Computed values

Q: What does LDA give for Ga substituting for Ge (site 3 of 7) in Ge7C [Pm] (1 in 28) (remark: doubtful: it includes the strain energy of another functional's geometry)?
A: The energy of substitution is -0.08 eV.

Task: estimate the r2SCAN result for TiSi2 [C2/c].
Answer: a 3.529 Å, b 13.52 Å and c 3.563 Å

Task: estimate the rVV10 result for neutral V_Hf (site 3 of 3) in Hf₃TaS₇Se [P3m1, trigonal] (36-atom cell, from the pure elements).
Answer: E_form 6.38 eV

Q: What does PBEsol give for Sr₆RhGa₂ [P31m, trigonal]?
A: The average DOS within approximately ±0.4 eV of the Fermi level is 0.762 states/eV per atom.

Q: What does optPBE-vdW give for the (11-20) surface of Mg2Pb3S4Se [R-3m] (8.0 Å film) (remark: doubtful: the cells may differ in a second way, such as a distortion that only some of them made, so their differences needn't come from the stated change)?
A: The computed minimum vertical band gap is 1.812 eV.

Q: What does HLE17 give for an ultrathin sheet of silicon phosphide (SiP) [R3m, rhombohedral] (2 layers)?
A: The electron affinity is 5.18 eV.

Q: What does r2SCAN+SOC give for Hf4Ta4TeSe3 [I4mm] (remark: doubtful: it includes the strain energy of another functional's geometry)?
A: The E_form is -0.76 eV per atom.

Task: estimate the PBEsol result for TmAgSe₂(0 0 1) surface [P2₁2₁2₁, orthorhombic] (6.8 Å film).
Answer: average DOS within approximately ±0.2 eV of the Fermi level 1.984 states/eV per atom, spin polarization P close to the Fermi level -79.75 % and maximum local spin moment 1.555 Bohr magnetons

Task: estimate the HSE06 result for Hg substituting for In (next to 2 Sb and 2 Te) in AgIn3Sb2Te2 [P-4m2] (1 in 12).
Answer: energy of substitution 1.03 eV

Task: estimate the r2SCAN result for Bi_S (site 2 of 3) in copper thiophosphate (Cu₃PS₄) [Pmn2₁, orthorhombic] (1 in 16).
Answer: a 7.232 Å, b 6.373 Å, c 6.135 Å, average nearest-neighbor distance at the 4-coordinate dopant site 2.574 Å and volumetric strain based on volume per atom 3.098 %

Task: estimate the HSE06 result for BaGdO₃(10-10) surface [R-3c, rhombohedral] (3.6 Å film).
Answer: maximum local spin moment 6.871 Bohr magnetons

Q: What does PBEsol give for Sr₂GeNAs [P2₁/m, monoclinic]?
A: The wavenumber of the lowest-lying optical phonon at the Brillouin zone centre (negative if imaginary) is 67.85 cm-1.

Q: What does r2SCAN+D3(BJ) give for Mo3WS4Se4 [Pm]?
A: The average volume per atom is 19.2 A^3/atom.

Q: What does PBEsol give for neutral V_In in MnAu₅In [P4/mmm, tetragonal] (28-atom cell) (remark: doubtful)?
A: The spin polarization P close to the Fermi level is -24.78 %.

Task: estimate the AM05 result for the (100) surface of PbSn4S5 [I4] (13.7 Å film) (remark: doubtful: the cells may differ in a second way, such as a distortion that only some of them made, so their differences needn't come from the stated change).
Answer: computed VBM–CBM gap 0.82 eV

Task: estimate the r2SCAN result for Co_Ni (site 1 of 4) in ScMn₃Ni₈ [P3m1, trigonal] (1 in 24).
Answer: a 4.727 Å, c 7.674 Å, average nearest-neighbor distance at the 6-coordinate dopant site 2.331 Å and volumetric strain based on volume per atom 0.038 %